double perovskite TaInBa₂O₆, scandium at the barium position, 1/8 substitution / WC / total magnetic moment per cell 0.999 μ_B / largest single-site spin moment (m_max) 0.420 μ_B
HfSrP₂ (space group R3m) / DFT-PBEsol / elastic Debye temperature θ_D 322.9 K
Ni₄Fe (space group C2/m), (100) facet, 3.6 Å thick film / DFT-PBEsol / near-Fermi-level density of states (DOS, window half-width ≈ 0.2 eV) 1.600 states/eV per atom / spin polarisation in the vicinity of the Fermi level -75.48 % / largest single-site spin moment (m_max) 2.823 μ_B
LaSrTeSe (space group R3m), (11-20) facet, 8.8 Å thick film / hybrid DFT (HSE06) / near-Fermi-level density of states (DOS, window half-width ≈ 0.2 eV) 0.426 states/eV per atom